Computed values

compound & symmetry & functional & softest optical mode frequency at q = 0 (negative if unstable) [cm-1] \\
\hline
Fe2Sn & P-3m1 & PET-OMat-S (machine-learned potential) & 110.0 \\
rhombohedral ZnAl$_4$As$_4$S & R3m, no. 160 & MACE-MPA-0 (machine-learned potential) & 50.40 \\
trigonal RbCuGeF$_6$ & P312, no. 149 & r2SCAN & -43.56 \\
orthorhombic WRu$_6$Al$_5$ & Cmmm, no. 65 & PBEsol & 114.3 \\
trigonal Co$_3$Pd$_2$ & P$\bar{3}$m1, no. 164 & EAM (force field) & 34.95 \\
trigonal Mo$_2$TaV$_3$C$_4$ & P$\bar{3}$m1, no. 164 & MACE-MPA-0 (machine-learned potential) & -81.91 \\
rhombohedral Ta$_4$Mo & R$\bar{3}$m, no. 166 & PBEsol & 127.3 \\
monoclinic Mg$_2$Al$_2$ZnS$_6$ & C2/m, no. 12 & PET-OMat-S (machine-learned potential) & 56.67 \\